Simulation summary

GePSe (space group #52) by r2SCAN+rVV10 => exfoliation energy normalised by in-plane area 17.0 meV Å⁻², energy of exfoliation 70 meV/atom, monolayer ionization energy 5.96 eV, depth of the monolayer conduction band minimum below the vacuum level 3.89 eV
α-NaFeO2-type KBiS2, hydrogen interstitial defect (H_i) by HSE06 => (+/−) charge transition level above the VBM 1.99 eV, (+/−) charge transition level below the CBM 0.14 eV
CaFeO2Cl (space group #12), (20-1) facet, top layer OCl, then Fe, from the bulk band edges by HSE06 => CBM depth below vacuum 3.27 eV
V2O5 (space group #63), nitrogen dopant on an oxygen site (N_O), on the 8f position with (x, y, z) = (0, 0.25, 0.57) by HSE06 => (3+/2+) charge transition level above the VBM 2.50 eV, (3+/2+) charge transition level below the CBM 1.20 eV
SrAg2IrBr8 (space group #10) by r2SCAN+rVV10 => exfoliation energy normalised by in-plane area 15.0 meV Å⁻², energy of exfoliation 71 meV/atom, Fermi-level DOS of the isolated layer 0.51 per eV per atom, monolayer WF 6.45 eV, net magnetic moment of the monolayer 0.74 μB per formula unit
ordered In0.75Al0.25Sb (space group #215), antimony monovacancy (VSb) by r2SCAN+rVV10 with HSE06 band edges (remark: further charges may be stable) => (+/−) charge transition level above the VBM 0.38 eV, (+/−) charge transition level below the CBM 0.46 eV
RuIrO4 (space group #109), (110) facet, top layer 2 O, then RuIr by r2SCAN => γ_surf 2.04 J/m^2
chalcopyrite MgSnAs2, (110) facet, top layer MgSnAs2, then MgSnAs2 by r2SCAN+rVV10 => Mg surface-atom displacement along the outward normal, referenced to the slab center -0.41 angstrom, Sn surface-atom displacement along the outward normal, referenced to the slab center -0.45 angstrom